Relaxed structures from a DFT study of Cr on Si's site at the Si core of the basal 30° Shockley partial in SiC (P63mc)

They can include metastable forms and reference structures, such as a clean host or a free molecule. Learned potentials proposed many of the starting structures, and made any amorphous part.

The defect in the dipole's cell (C448CrSi447, net moment 2 μB), relaxed in r2SCAN:
896
Lattice="19.1785 -20.1684 -0.681 18.2296 20.1684 0.7312 0 0 12.3107" pbc="T T T"
C 20.709 -0.311 0.016
Si 11.868 0.265 0.048
Si 17.145 0.311 0.035
Si 20.818 -2.199 0.138
C 15.395 -0.33 0.09
C 17.272 -17.957 0.187
Si 20.835 -17.332 0.193
C 20.888 -15.442 0.247
C 20.896 -5.353 0.245
Si 19.105 -4.728 0.231
C 19.052 -2.833 0.162
C 24.437 -2.797 0.193
Si 15.491 -2.219 0.195
Si 26.217 -2.137 0.21
C 15.554 -15.434 0.282
Si 19.114 -14.809 0.257
C 19.141 -12.913 0.289
C 24.502 -12.927 0.314
Si 15.585 -12.288 0.324
Si 20.926 -12.29 0.291
C 15.593 -10.403 0.325
C 20.932 -10.398 0.303
Si 17.369 -9.772 0.302
Si 22.714 -9.763 0.324
C 17.362 -7.879 0.285
C 22.706 -7.862 0.318
Si 15.582 -7.261 0.3
Si 20.918 -7.244 0.285
C 15.562 -5.375 0.273
Si 13.781 -4.756 0.313
Si 24.474 -4.695 0.282
C 13.742 -2.863 0.277
Si 10.249 -2.319 0.338
C 13.807 -12.903 0.363
C 10.257 -10.391 0.428
C 26.288 -10.404 0.384
Si 12.037 -9.775 0.376
C 12.033 -7.892 0.357
Si 10.253 -7.286 0.418
Si 26.284 -7.213 0.392
C 10.249 -5.414 0.422
C 26.28 -5.301 0.36
Si 28.071 -9.769 0.45
C 28.066 -7.857 0.476
Si 8.479 -4.785 0.496
Si 29.894 -4.704 0.537
C 8.486 -2.907 0.535
C 31.673 -5.352 0.593
C 29.94 -2.809 0.59
Si 4.998 -2.222 0.649
Si 8.667 0.247 0.592
C 3.219 -2.845 0.664
Si 31.755 -2.189 0.681
C 5.073 -0.327 0.748
C 31.894 -0.295 0.817
Si 3.325 0.312 0.775
Si 35.423 0.321 0.832
Si 30.151 0.346 0.879
C 3.425 2.203 0.872
Si 7.05 2.787 0.937
C 8.847 2.114 0.989
C 30.214 2.246 1.014
Si 33.742 2.846 0.955
C 7.09 4.685 0.995
Si 5.303 5.338 0.963
Si 7.112 7.86 1.04
Si 28.484 2.955 1.133
Si 10.698 5.296 1.122
Si 32.019 5.376 1.066
C 10.69 7.211 1.124
C 28.493 4.821 1.162
Si 26.712 5.417 1.245
C 26.709 7.295 1.234
Si 12.472 7.853 1.206
Si 28.488 7.904 1.173
C 12.465 9.753 1.215
Si 24.926 10.399 1.229
C 24.928 12.28 1.224
Si 12.472 12.922 1.246
C 24.991 2.257 1.321
C 12.497 4.683 1.259
C 23.18 4.754 1.326
Si 16.077 5.349 1.329
Si 21.403 5.373 1.346
C 16.052 7.246 1.284
C 21.383 7.265 1.312
Si 17.828 7.876 1.306
Si 23.153 7.897 1.286
C 17.818 9.765 1.293
C 23.149 9.776 1.267
Si 14.249 10.389 1.261
Si 19.596 10.399 1.293
C 14.253 12.29 1.281
C 19.603 12.292 1.299
Si 17.827 12.915 1.307
Si 23.158 12.908 1.27
C 17.852 14.805 1.338
C 23.174 14.791 1.3
Si 16.08 15.438 1.336
Si 21.41 15.431 1.336
C 14.341 2.189 1.425
C 19.705 2.216 1.433
Si 12.524 2.786 1.355
Si 17.917 2.837 1.43
Si 23.219 2.867 1.377
C 17.865 4.726 1.361
C 16.132 17.334 1.396
Si 17.922 17.964 1.414
C 23.344 -0.295 1.534
Si 19.806 0.32 1.54
Si 25.084 0.358 1.462
C 18.004 19.859 1.492
C 18.058 -0.322 1.578
Si 14.452 0.298 1.603
C 19.932 -17.959 1.717
Si 18.168 -17.328 1.735
C 16.393 -2.846 1.734
C 21.729 -2.822 1.699
Si 18.15 -2.21 1.689
Si 23.501 -2.18 1.697
C 12.663 -0.352 1.696
C 18.216 -15.439 1.791
Si 16.447 -14.805 1.821
Si 21.793 -14.815 1.796
C 21.819 -12.916 1.827
Si 18.252 -12.289 1.833
C 18.26 -10.401 1.84
Si 20.039 -9.768 1.838
C 14.694 -7.881 1.848
C 20.03 -7.872 1.825
Si 18.248 -7.253 1.817
C 18.225 -5.365 1.782
C 23.58 -5.337 1.82
Si 16.441 -4.739 1.794
Si 21.781 -4.718 1.778
C 27.201 -2.723 1.826
Si 12.828 -2.234 1.809
C 16.472 -12.912 1.853
Si 12.924 -12.275 1.913
Si 23.606 -12.294 1.85
C 12.928 -10.397 1.906
C 23.61 -10.397 1.869
Si 14.702 -9.771 1.867
Si 25.393 -9.761 1.914
C 25.387 -7.849 1.92
Si 12.913 -7.266 1.884
Si 23.597 -7.232 1.861
C 12.894 -5.38 1.868
Si 11.113 -4.758 1.944
Si 27.188 -4.658 1.907
Si 9.364 -9.775 1.975
C 9.362 -7.899 1.963
Si 7.589 -7.277 2.023
Si 28.965 -7.225 2.032
C 7.597 -5.401 2.045
C 28.974 -5.319 2.048
C 11.067 -2.832 1.952
Si 5.838 -4.75 2.105
Si 7.665 -2.259 2.117
Si 29.055 -2.171 2.127
Si 32.58 -4.722 2.156
C 5.876 -2.856 2.163
C 32.63 -2.824 2.221
Si 2.348 -2.209 2.214
C 7.826 -0.367 2.195
Si 34.431 -2.2 2.261
C 2.42 -0.314 2.291
Si 0.668 0.319 2.313
Si 6.025 0.287 2.276
C 29.338 -0.324 2.405
C 34.522 -0.305 2.359
Si 32.763 0.33 2.39
C 6.125 2.174 2.444
Si 4.344 2.82 2.428
Cr 27.646 0.53 2.493
C 32.847 2.22 2.49
C 4.395 4.713 2.486
Si 9.781 2.727 2.62
Si 31.095 2.863 2.558
C 9.791 4.645 2.626
C 31.127 4.752 2.612
Si 8.001 5.309 2.559
C 8.008 7.221 2.584
C 27.619 2.421 2.706
Si 29.371 5.417 2.693
C 29.377 7.295 2.703
Si 9.793 7.849 2.652
C 9.787 9.755 2.679
Si 11.569 10.392 2.745
Si 25.839 2.916 2.831
C 25.824 4.793 2.804
Si 13.395 5.329 2.8
Si 24.051 5.398 2.849
C 13.375 7.231 2.761
C 24.042 7.283 2.824
Si 15.154 7.866 2.811
Si 20.493 7.885 2.848
Si 25.818 7.903 2.779
C 15.144 9.759 2.807
C 20.485 9.771 2.831
C 25.815 9.777 2.76
Si 16.925 10.394 2.829
Si 22.262 10.402 2.811
C 11.569 12.3 2.77
C 16.931 12.291 2.842
C 22.267 12.29 2.811
Si 15.152 12.915 2.829
Si 20.495 12.915 2.839
C 11.607 2.135 2.897
C 22.353 2.23 2.937
C 15.191 4.713 2.869
C 20.526 4.736 2.897
Si 18.745 5.361 2.893
C 18.72 7.255 2.852
C 15.177 14.808 2.859
C 20.516 14.801 2.869
Si 18.749 15.436 2.886
C 18.795 17.33 2.943
C 25.962 -0.279 3.03
C 17.037 2.206 2.979
Si 15.239 2.824 2.952
Si 20.575 2.848 2.958
C 15.403 -0.334 3.134
C 20.696 -0.312 3.098
Si 17.149 0.31 3.092
Si 22.443 0.335 3.055
C 19.048 -2.834 3.242
Si 20.813 -2.2 3.218
C 17.271 -17.956 3.264
Si 20.837 -17.333 3.268
C 20.889 -15.442 3.324
Si 19.114 -14.809 3.335
C 15.563 -5.376 3.348
C 20.895 -5.355 3.323
Si 19.103 -4.729 3.31
C 13.742 -2.867 3.334
C 24.436 -2.8 3.27
Si 15.491 -2.223 3.26
Si 26.221 -2.127 3.297
Si 11.792 0.254 3.297
C 15.554 -15.433 3.359
C 13.807 -12.902 3.441
C 19.141 -12.913 3.367
C 24.5 -12.924 3.391
Si 15.586 -12.287 3.4
Si 20.926 -12.29 3.368
C 15.593 -10.403 3.4
C 20.932 -10.398 3.38
Si 17.369 -9.772 3.379
Si 22.714 -9.764 3.402
C 12.033 -7.892 3.434
C 17.362 -7.879 3.361
C 22.705 -7.863 3.396
Si 15.583 -7.261 3.377
Si 20.918 -7.245 3.363
C 26.28 -5.302 3.437
Si 13.783 -4.758 3.385
Si 24.473 -4.697 3.36
C 10.257 -10.389 3.506
C 26.288 -10.404 3.462
Si 12.037 -9.774 3.452
Si 28.071 -9.769 3.528
Si 10.252 -7.287 3.486
Si 26.284 -7.213 3.469
C 10.248 -5.416 3.493
C 28.066 -7.856 3.553
Si 8.476 -4.791 3.585
Si 29.891 -4.701 3.623
C 8.474 -2.917 3.646
Si 10.229 -2.317 3.598
C 31.671 -5.35 3.672
C 3.22 -2.844 3.736
C 29.931 -2.804 3.687
Si 4.999 -2.222 3.719
Si 31.745 -2.185 3.767
C 5.083 -0.327 3.791
Si 3.329 0.312 3.832
Si 8.594 0.262 3.841
C 31.86 -0.29 3.924
Si 35.424 0.322 3.91
C 3.428 2.202 3.946
Si 30.099 0.359 3.99
Si 7.036 2.802 4.022
Si 33.741 2.847 4.033
Si 5.3 5.343 4.042
C 8.812 2.138 4.085
C 30.206 2.246 4.103
C 7.082 4.695 4.075
Si 32.02 5.376 4.144
Si 7.111 7.86 4.118
C 10.218 -0.507 4.16
Si 28.477 2.94 4.236
Si 10.7 5.297 4.197
C 10.691 7.211 4.2
C 12.503 4.688 4.331
C 28.489 4.813 4.251
Si 26.712 5.417 4.323
C 26.709 7.296 4.312
Si 12.473 7.852 4.283
Si 28.488 7.907 4.251
C 12.465 9.753 4.293
C 23.149 9.777 4.344
Si 14.248 10.39 4.339
Si 24.926 10.4 4.306
C 24.929 12.282 4.3
Si 12.471 12.923 4.324
Si 23.158 12.909 4.346
C 24.988 2.258 4.4
Si 12.537 2.796 4.427
C 17.864 4.725 4.439
C 23.179 4.755 4.404
Si 16.076 5.348 4.408
Si 21.402 5.374 4.423
C 16.052 7.245 4.362
C 21.383 7.266 4.389
Si 17.827 7.876 4.383
Si 23.153 7.897 4.364
C 17.817 9.765 4.371
Si 19.596 10.399 4.371
C 14.252 12.291 4.358
C 19.603 12.292 4.378
Si 17.827 12.915 4.386
C 17.852 14.805 4.416
C 23.174 14.792 4.373
Si 16.081 15.438 4.413
Si 21.41 15.431 4.411
Si 25.081 0.361 4.53
C 14.357 2.191 4.497
C 19.702 2.215 4.512
Si 17.914 2.835 4.509
Si 23.218 2.867 4.455
C 16.132 17.334 4.473
Si 17.922 17.964 4.492
C 23.337 -0.293 4.608
Si 19.795 0.319 4.621
C 18.004 19.859 4.571
C 18.04 -0.321 4.66
Si 14.537 0.297 4.665
C 19.935 -17.96 4.794
Si 18.169 -17.329 4.812
C 16.382 -2.843 4.813
C 21.727 -2.823 4.776
Si 18.142 -2.21 4.768
Si 23.497 -2.178 4.77
C 12.848 -0.367 4.753
C 18.217 -15.439 4.868
Si 16.448 -14.805 4.899
Si 21.79 -14.811 4.874
C 16.471 -12.911 4.931
C 21.817 -12.914 4.905
Si 18.252 -12.289 4.911
Si 23.606 -12.294 4.929
C 18.259 -10.401 4.917
C 23.61 -10.397 4.947
Si 14.708 -9.776 4.944
Si 20.038 -9.768 4.916
C 14.706 -7.893 4.925
C 20.029 -7.872 4.904
Si 18.246 -7.253 4.895
Si 23.596 -7.233 4.939
C 12.928 -5.419 4.945
C 18.221 -5.364 4.86
C 23.579 -5.339 4.898
Si 16.436 -4.738 4.873
Si 21.781 -4.719 4.855
C 27.191 -2.734 4.904
Si 12.873 -2.261 4.883
Si 12.926 -12.272 4.991
C 12.929 -10.395 4.984
Si 25.394 -9.761 4.992
C 9.365 -7.891 5.041
C 25.387 -7.849 4.998
Si 12.93 -7.286 4.962
Si 11.154 -4.838 5.019
Si 27.185 -4.661 4.985
C 11.167 -3.009 5.021
Si 9.366 -9.771 5.054
Si 7.588 -7.278 5.102
Si 28.964 -7.226 5.11
C 7.59 -5.405 5.126
C 28.971 -5.322 5.127
Si 5.828 -4.756 5.183
Si 32.582 -4.723 5.233
C 5.843 -2.87 5.242
Si 7.602 -2.251 5.199
Si 29.017 -2.149 5.216
C 32.635 -2.827 5.296
Si 2.354 -2.209 5.291
Si 34.433 -2.2 5.338
C 7.615 -0.358 5.295
C 2.438 -0.313 5.367
C 34.528 -0.305 5.434
Si 0.676 0.318 5.39
Si 5.929 0.303 5.367
C 29.155 -0.261 5.501
Si 32.775 0.333 5.463
C 6.101 2.188 5.524
Si 4.334 2.832 5.508
C 32.85 2.222 5.567
Si 31.099 2.867 5.635
C 4.388 4.721 5.564
Si 8.003 5.31 5.636
Si 9.8 2.74 5.687
C 9.797 4.652 5.702
C 31.129 4.754 5.689
C 8.008 7.222 5.662
Si 9.793 7.848 5.73
C 27.588 2.375 5.779
Si 29.375 5.426 5.767
C 13.374 7.229 5.839
C 29.379 7.301 5.78
C 9.787 9.755 5.757
C 25.816 9.78 5.837
Si 11.569 10.392 5.823
C 11.569 12.3 5.848
C 10.244 -0.516 5.9
Si 25.833 2.929 5.905
C 25.821 4.798 5.881
Si 13.393 5.325 5.881
Si 24.05 5.401 5.926
C 18.721 7.255 5.929
C 24.042 7.285 5.901
Si 15.153 7.865 5.889
Si 20.493 7.885 5.926
Si 25.818 7.905 5.856
C 15.143 9.758 5.884
C 20.486 9.771 5.908
Si 16.925 10.394 5.907
Si 22.262 10.403 5.888
C 16.931 12.291 5.919
C 22.268 12.292 5.889
Si 15.152 12.915 5.907
Si 20.496 12.915 5.917
C 15.178 14.807 5.937
C 20.518 14.802 5.947
C 11.638 2.154 5.957
C 22.355 2.23 6.017
Si 15.235 2.823 6.033
Si 20.576 2.847 6.036
C 15.189 4.713 5.95
C 20.527 4.736 5.975
Si 18.745 5.361 5.97
Si 18.75 15.437 5.964
C 18.798 17.331 6.02
C 25.94 -0.286 6.066
Si 22.446 0.335 6.13
Si 27.583 0.555 6.136
C 17.035 2.206 6.061
C 15.395 -0.33 6.246
C 20.699 -0.313 6.177
Si 11.868 0.265 6.203
Si 17.145 0.311 6.191
C 17.271 -17.956 6.342
Si 20.836 -17.332 6.348
C 19.049 -2.835 6.318
C 24.428 -2.802 6.347
Si 20.813 -2.2 6.295
C 15.554 -15.433 6.437
C 20.888 -15.442 6.402
Si 19.114 -14.808 6.413
C 19.141 -12.913 6.445
Si 20.926 -12.29 6.446
C 17.362 -7.879 6.441
Si 20.918 -7.245 6.441
C 15.562 -5.375 6.429
C 20.895 -5.354 6.401
Si 19.104 -4.729 6.387
Si 24.471 -4.698 6.437
C 13.742 -2.863 6.433
Si 15.491 -2.219 6.351
Si 26.204 -2.139 6.361
C 13.807 -12.902 6.519
C 24.502 -12.927 6.469
Si 15.586 -12.287 6.479
C 15.593 -10.403 6.48
C 20.932 -10.398 6.458
C 26.288 -10.404 6.54
Si 12.037 -9.774 6.531
Si 17.369 -9.772 6.458
Si 22.714 -9.763 6.48
C 12.033 -7.892 6.512
C 22.705 -7.862 6.475
Si 15.582 -7.26 6.455
Si 26.284 -7.213 6.548
C 26.278 -5.301 6.516
Si 13.782 -4.756 6.468
Si 10.249 -2.318 6.493
C 10.257 -10.39 6.584
Si 28.07 -9.769 6.606
C 28.066 -7.856 6.631
Si 10.253 -7.286 6.573
C 10.249 -5.414 6.577
C 31.672 -5.35 6.748
Si 8.479 -4.785 6.651
Si 29.894 -4.699 6.695
C 8.486 -2.907 6.691
Si 8.667 0.247 6.747
C 3.22 -2.845 6.819
C 29.938 -2.8 6.751
Si 4.998 -2.222 6.805
Si 31.753 -2.191 6.838
C 5.074 -0.328 6.903
Si 3.325 0.312 6.93
C 31.88 -0.296 6.982
Si 35.423 0.322 6.987
C 3.426 2.203 7.027
Si 30.143 0.347 7.053
C 8.848 2.115 7.144
Si 7.05 2.787 7.093
Si 33.742 2.847 7.111
Si 5.303 5.338 7.119
C 30.203 2.244 7.173
C 7.09 4.685 7.151
Si 32.02 5.377 7.222
Si 7.112 7.86 7.196
Si 28.481 2.973 7.296
C 28.492 4.829 7.319
Si 10.698 5.296 7.278
C 10.69 7.211 7.279
Si 28.488 7.906 7.329
C 12.497 4.683 7.415
Si 26.711 5.421 7.399
C 16.052 7.246 7.44
C 26.709 7.298 7.389
Si 12.472 7.853 7.361
Si 23.154 7.897 7.442
C 12.464 9.753 7.371
C 17.818 9.765 7.448
C 23.149 9.776 7.423
Si 14.248 10.39 7.417
Si 19.596 10.399 7.448
Si 24.926 10.399 7.384
C 14.253 12.291 7.436
C 24.928 12.28 7.379
Si 12.472 12.923 7.402
Si 23.158 12.908 7.425
C 24.997 2.252 7.478
Si 12.524 2.786 7.511
Si 23.222 2.865 7.534
C 17.865 4.726 7.517
C 23.182 4.753 7.482
Si 16.077 5.35 7.485
Si 21.404 5.373 7.502
C 21.384 7.265 7.467
Si 17.828 7.876 7.461
C 19.603 12.292 7.455
Si 17.827 12.915 7.463
C 17.852 14.805 7.493
C 23.174 14.791 7.456
Si 16.081 15.438 7.491
Si 21.41 15.431 7.491
Si 25.072 0.353 7.609
C 14.34 2.189 7.58
C 19.705 2.216 7.59
Si 17.917 2.837 7.587
C 16.132 17.334 7.55
Si 17.922 17.964 7.569
C 18.004 19.859 7.646
C 18.058 -0.322 7.737
C 23.341 -0.298 7.695
Si 19.805 0.321 7.7
Si 18.149 -2.21 7.846
Si 14.452 0.298 7.758
C 19.932 -17.959 7.872
Si 18.169 -17.328 7.89
C 18.217 -15.439 7.946
C 18.225 -5.365 7.938
Si 21.781 -4.718 7.934
C 16.393 -2.846 7.89
C 21.728 -2.823 7.856
Si 23.499 -2.182 7.852
C 12.663 -0.352 7.851
Si 16.448 -14.804 7.976
Si 21.793 -14.815 7.951
C 16.472 -12.912 8.008
C 21.819 -12.916 7.983
Si 18.253 -12.289 7.989
Si 23.606 -12.294 8.006
C 18.26 -10.401 7.995
C 23.61 -10.397 8.025
Si 14.703 -9.771 8.022
Si 20.039 -9.768 7.994
C 14.694 -7.88 8.003
C 20.03 -7.872 7.982
Si 12.913 -7.266 8.039
Si 18.247 -7.253 7.973
Si 23.597 -7.231 8.018
C 12.894 -5.379 8.024
C 23.58 -5.335 7.978
Si 16.441 -4.739 7.95
C 27.206 -2.722 7.975
Si 12.828 -2.234 7.964
Si 12.925 -12.274 8.069
C 12.928 -10.397 8.062
Si 9.364 -9.774 8.131
Si 25.393 -9.761 8.069
C 9.362 -7.899 8.118
C 25.387 -7.849 8.076
Si 11.113 -4.758 8.1
Si 27.19 -4.655 8.06
C 11.067 -2.832 8.107
Si 7.589 -7.276 8.178
Si 28.965 -7.225 8.187
C 7.597 -5.401 8.201
C 28.975 -5.318 8.203
Si 5.838 -4.75 8.26
Si 32.581 -4.722 8.311
C 5.876 -2.856 8.318
Si 7.665 -2.259 8.272
Si 29.052 -2.159 8.292
C 32.632 -2.825 8.376
Si 2.348 -2.209 8.369
Si 34.432 -2.201 8.416
C 7.826 -0.367 8.35
C 2.421 -0.314 8.446
Si 6.025 0.287 8.432
C 34.523 -0.305 8.513
Si 0.668 0.319 8.467
Si 32.765 0.331 8.547
Si 27.639 0.549 8.503
C 29.278 -0.293 8.595
C 6.125 2.174 8.599
C 32.848 2.221 8.644
Si 4.344 2.82 8.583
C 4.395 4.713 8.642
Si 31.096 2.864 8.714
Si 8.001 5.309 8.714
C 8.008 7.221 8.74
Si 9.781 2.727 8.775
C 9.791 4.645 8.781
C 31.127 4.752 8.766
Si 9.793 7.849 8.808
C 9.787 9.755 8.834
C 27.622 2.368 8.858
Si 29.372 5.418 8.85
C 13.375 7.231 8.916
C 29.377 7.296 8.86
Si 25.818 7.903 8.935
C 25.815 9.777 8.915
Si 11.569 10.392 8.9
C 11.569 12.3 8.926
Si 25.854 2.918 8.985
C 15.191 4.713 9.025
C 25.829 4.791 8.957
Si 13.395 5.329 8.956
Si 18.745 5.361 9.048
Si 24.055 5.397 9.004
C 18.721 7.255 9.007
C 24.043 7.282 8.979
Si 15.154 7.866 8.967
Si 20.494 7.884 9.003
C 15.144 9.759 8.962
C 20.486 9.77 8.986
Si 16.925 10.394 8.984
Si 22.262 10.402 8.966
C 16.931 12.291 8.997
C 22.267 12.29 8.967
Si 15.152 12.915 8.984
Si 20.495 12.915 8.994
C 15.178 14.808 9.015
C 20.516 14.801 9.024
Si 18.749 15.436 9.041
C 11.607 2.135 9.053
C 17.037 2.206 9.135
C 22.357 2.229 9.094
Si 15.239 2.824 9.108
Si 20.577 2.847 9.114
C 20.528 4.736 9.053
C 18.795 17.33 9.098
C 26.063 -0.246 9.16
Si 17.149 0.31 9.249
Si 22.453 0.335 9.216
C 15.403 -0.334 9.29
C 20.704 -0.311 9.259
C 17.273 -17.956 9.419
Si 20.837 -17.333 9.424
C 19.05 -2.833 9.399
C 24.449 -2.787 9.422
Si 15.491 -2.223 9.416
Si 20.816 -2.199 9.375
Si 26.238 -2.119 9.442
C 15.555 -15.432 9.514
C 20.889 -15.442 9.48
Si 19.115 -14.809 9.49
C 19.142 -12.913 9.522
C 24.5 -12.924 9.546
Si 20.926 -12.29 9.523
C 20.932 -10.398 9.536
Si 17.369 -9.772 9.535
C 17.362 -7.879 9.517
Si 15.583 -7.261 9.532
Si 20.918 -7.244 9.519
C 15.563 -5.376 9.503
C 20.895 -5.353 9.48
Si 13.783 -4.758 9.541
Si 19.104 -4.729 9.466
Si 24.479 -4.69 9.514
C 13.742 -2.867 9.49
Si 11.792 0.254 9.452
C 13.808 -12.902 9.596
Si 15.586 -12.287 9.555
C 15.593 -10.403 9.555
C 26.288 -10.404 9.617
Si 12.037 -9.774 9.607
Si 22.714 -9.764 9.557
C 12.033 -7.892 9.59
C 22.705 -7.863 9.553
Si 10.252 -7.287 9.642
Si 26.285 -7.212 9.624
C 10.248 -5.416 9.648
C 26.282 -5.3 9.591
C 10.257 -10.39 9.661
Si 28.071 -9.769 9.683
C 28.066 -7.857 9.708
Si 8.476 -4.791 9.74
C 31.672 -5.351 9.826
Si 29.893 -4.701 9.777
C 8.474 -2.917 9.801
C 29.937 -2.804 9.84
Si 10.229 -2.317 9.754
C 3.22 -2.844 9.891
Si 4.999 -2.222 9.874
Si 31.75 -2.187 9.922
C 5.083 -0.327 9.946
Si 3.329 0.312 9.988
Si 8.594 0.262 9.996
C 31.866 -0.293 10.076
Si 35.427 0.322 10.064
Si 30.111 0.354 10.142
C 3.428 2.202 10.102
C 8.812 2.138 10.241
Si 7.036 2.802 10.178
Si 33.743 2.848 10.187
C 7.082 4.695 10.23
Si 5.3 5.343 10.197
C 10.218 -0.507 10.316
C 30.211 2.242 10.256
Si 32.021 5.377 10.299
Si 7.111 7.86 10.273
Si 28.48 2.925 10.38
C 28.488 4.801 10.401
Si 10.7 5.297 10.352
C 10.691 7.211 10.355
Si 12.473 7.852 10.439
Si 28.488 7.906 10.407
C 12.465 9.753 10.448
C 12.503 4.688 10.486
Si 26.714 5.414 10.477
C 16.052 7.245 10.518
C 21.384 7.265 10.545
C 26.71 7.294 10.467
Si 17.828 7.876 10.539
Si 23.154 7.896 10.519
C 17.818 9.765 10.526
C 23.15 9.776 10.5
Si 14.249 10.389 10.494
Si 19.596 10.399 10.526
Si 24.927 10.399 10.461
C 14.253 12.291 10.514
C 19.603 12.292 10.533
C 24.929 12.281 10.456
Si 12.472 12.922 10.479
Si 17.827 12.915 10.541
Si 23.158 12.909 10.501
C 23.174 14.792 10.529
C 25.002 2.263 10.552
Si 12.537 2.796 10.582
Si 23.226 2.866 10.609
C 17.864 4.725 10.595
C 23.183 4.754 10.559
Si 16.076 5.348 10.563
Si 21.405 5.373 10.579
C 17.853 14.804 10.571
Si 16.081 15.438 10.569
Si 21.41 15.431 10.566
C 16.133 17.333 10.627
Si 17.923 17.964 10.646
Si 25.134 0.375 10.675
C 14.357 2.191 10.652
C 19.703 2.215 10.667
Si 17.915 2.835 10.664
C 18.006 19.859 10.725
C 18.041 -0.32 10.815
C 23.38 -0.288 10.76
Si 14.536 0.297 10.821
Si 19.797 0.32 10.777
C 19.935 -17.96 10.95
C 21.737 -2.819 10.931
Si 18.143 -2.209 10.923
Si 23.511 -2.174 10.925
C 12.847 -0.367 10.908
Si 18.169 -17.329 10.968
C 18.217 -15.439 11.024
Si 21.79 -14.811 11.029
C 18.222 -5.364 11.016
Si 16.436 -4.737 11.028
Si 21.785 -4.716 11.01
C 16.383 -2.842 10.969
Si 12.873 -2.261 11.038
Si 16.448 -14.805 11.054
C 16.471 -12.911 11.086
C 21.818 -12.914 11.061
Si 12.925 -12.274 11.145
Si 18.252 -12.289 11.066
Si 23.606 -12.294 11.084
C 12.929 -10.396 11.139
C 18.259 -10.401 11.073
C 23.61 -10.397 11.103
Si 14.707 -9.777 11.1
Si 20.038 -9.768 11.072
Si 25.394 -9.76 11.147
C 14.705 -7.893 11.081
C 20.029 -7.872 11.059
Si 12.93 -7.286 11.117
Si 18.246 -7.252 11.051
Si 23.598 -7.23 11.094
C 12.927 -5.419 11.101
C 23.583 -5.334 11.052
Si 27.188 -4.658 11.139
C 27.199 -2.73 11.057
Si 9.366 -9.771 11.209
C 9.365 -7.891 11.196
C 25.388 -7.848 11.153
Si 11.154 -4.838 11.174
C 11.167 -3.009 11.176
Si 7.588 -7.278 11.257
Si 28.964 -7.227 11.265
C 7.59 -5.406 11.281
C 28.972 -5.324 11.281
Si 5.828 -4.756 11.339
Si 32.583 -4.724 11.388
C 5.843 -2.87 11.397
Si 7.602 -2.251 11.354
Si 2.354 -2.209 11.447
Si 29.026 -2.147 11.367
C 32.638 -2.828 11.451
Si 34.435 -2.201 11.492
C 7.614 -0.358 11.451
C 2.439 -0.313 11.523
Si 0.676 0.318 11.545
Si 5.929 0.303 11.523
C 29.176 -0.263 11.642
C 34.534 -0.306 11.587
Si 32.783 0.333 11.613
C 6.101 2.188 11.679
C 32.855 2.223 11.72
Si 4.334 2.832 11.664
C 4.388 4.721 11.72
Si 9.8 2.74 11.843
Si 31.104 2.867 11.787
C 31.13 4.754 11.842
Si 8.003 5.31 11.791
C 8.008 7.221 11.818
C 27.597 2.365 11.929
C 9.797 4.652 11.858
Si 29.373 5.419 11.919
C 29.378 7.296 11.933
Si 9.793 7.848 11.886
C 9.787 9.754 11.912
C 25.824 4.795 12.037
Si 13.393 5.325 12.037
C 13.374 7.229 11.995
Si 15.153 7.865 12.044
Si 25.819 7.903 12.012
C 15.143 9.758 12.04
C 25.816 9.778 11.993
Si 11.569 10.392 11.978
Si 22.262 10.403 12.043
C 11.569 12.299 12.003
C 22.268 12.292 12.044
C 10.244 -0.516 12.056
C 11.638 2.154 12.112
Si 25.841 2.925 12.063
C 15.189 4.713 12.105
C 20.528 4.736 12.129
Si 18.746 5.361 12.125
Si 24.052 5.399 12.082
C 18.721 7.255 12.084
C 24.043 7.283 12.056
Si 20.494 7.885 12.081
C 20.486 9.771 12.064
Si 16.925 10.394 12.062
C 16.932 12.29 12.075
Si 15.153 12.915 12.062
Si 20.496 12.915 12.072
C 15.179 14.806 12.092
C 20.518 14.802 12.102
Si 18.75 15.436 12.119
C 25.985 -0.274 12.242
C 17.035 2.206 12.216
C 22.359 2.23 12.168
Si 15.235 2.823 12.188
Si 20.578 2.847 12.189
C 18.798 17.331 12.176
Si 22.46 0.336 12.28
Si 27.638 0.557 12.341
